Fm-3m Al(111) on C2/m MnPS3(001) by r²SCAN+rVV10 with HSE06 band edges (remark: this method failed a lab check: a barrier's change between two metals on one substrate) => electron barrier 0.569 eV, hole barrier 2.42 eV
cubic TiN (100)/cubic YN (100) by r²SCAN+rVV10 (remark: this method failed a lab check: work of separation) => work of separation 1.03 J/m²
P63/mmc MoS2(0001) on R-3m Ba2PCl(0001) by r²SCAN+rVV10 => work of separation 0.191 J/m², shortest distance across 3.13 Å, interface dipole 0.587 eV
cubic InP (110)/cubic CdSe (110) by r²SCAN+rVV10 => work of separation 1.25 J/m², shortest distance across 2.53 Å, interface dipole -0.115 eV